DFT results

We ran PBEsol on r2SCAN+rVV10 geometries on a free-standing (100) slab of antipolar orthorhombic (Pbca) ZrO2 with 6 cation layers (indexed on a 10.1 × 5.3 × 5.1 Å cell, in-plane lattice relaxed, with areas as cut, bare) (remark: not checked against measurements) and found that its surface energy γ (mean of both faces) is 1.7 J/m^2, its ΔE vs. bulk monoclinic (P21/c) is 517.7 meV per cation, its E_rel of the parent crystal (reference: bulk monoclinic P21/c) is 41.0 meV per cation and its magnitude of the vacuum-level step across the film is 0.00 eV.